r2SCAN + spin-orbit coupling run on Zr3MnAl3Ge2 (P-62m) finished: m_orb(Mn) for M ∥ [210] = 0.020 μB, Zr orbital moment for magnetization along the c axis = -0.012 μB, Mn orbital moment for magnetization along the c axis = 0.028 μB
r2SCAN + spin-orbit coupling run on CeZrMoO6 (P42nm) finished: Ce orbital moment for magnetization along the c axis = -0.112 μB, Zr orbital moment for magnetization along the c axis = 0.000 μB, Mo orbital moment for magnetization along the c axis = -0.085 μB, mL(Ce) with spins along the a direction = -0.106 μB, mL(Zr) with spins along the a direction = -0.003 μB, mL(Mo) with spins along the a direction = -0.092 μB
r2SCAN + spin-orbit coupling run on hexagonal Ti3Fe2Al3 (P-62m) finished: Ti orbital moment for magnetization along the c axis = -0.013 μB
r2SCAN + spin-orbit coupling run on tetragonal Zr4CrBi2 (I4/mcm) finished: Zr orbital moment for magnetization along the c axis = -0.014 μB, Bi orbital moment for magnetization along the c axis = 0.010 μB, mL(Zr) with spins along the a direction = -0.016 μB, mL(Bi) with spins along the a direction = 0.010 μB
r2SCAN + spin-orbit coupling run on RbCrSnTe3 (P21/m) finished: orbital contribution to the Cr magnetic moment with spins oriented along [1 0 0.44] = 0.025 μB
r2SCAN + spin-orbit coupling run on rhombohedral Mn2Co4GaGe (R-3m) finished: Mn orbital moment for magnetization along the c axis = 0.017 μB, mL(Mn) with spins along the a direction = 0.017 μB
r2SCAN + spin-orbit coupling run on tetragonal Zr2MnZn (P4/mmm) finished: Zr orbital moment for magnetization along the c axis = -0.019 μB, Mn orbital moment for magnetization along the c axis = 0.005 μB, mL(Zr) with spins along the a direction = -0.023 μB, mL(Mn) with spins along the a direction = -0.008 μB
r2SCAN + spin-orbit coupling run on monoclinic VNi6Ir2 (C2/m) finished: m_orb(Ir) for M ∥ [201] = 0.057 μB, orbital contribution to the V magnetic moment with spins oriented along [0.03 0 1] = 0.003 μB, orbital contribution to the Ir magnetic moment with spins oriented along [0.03 0 1] = 0.069 μB
r2SCAN + spin-orbit coupling run on monoclinic MnNi4Ga (C2/m) finished: Mn orbital moment for magnetization along the b axis = 0.017 μB, orbital contribution to the Mn magnetic moment with spins oriented along [1 0 0.58] = 0.016 μB
r2SCAN + spin-orbit coupling run on CrFe3Rh12 (P4/mmm) finished: Cr orbital moment for magnetization along the c axis = 0.010 μB, mL(Cr) with spins along the a direction = 0.004 μB
r2SCAN + spin-orbit coupling run on tetragonal VCoRu2 (P4/mmm) finished: Ru orbital moment for magnetization along the b axis = 0.010 μB, mL(Ru) with spins along the a direction = 0.008 μB
r2SCAN + spin-orbit coupling run on TiV2Se6 (C2/m) finished: orbital contribution to the Ti magnetic moment with spins oriented along [0.45 0 1] = -0.002 μB, orbital contribution to the V magnetic moment with spins oriented along [0.45 0 1] = -0.018 μB, V orbital moment for magnetization along the b axis = -0.013 μB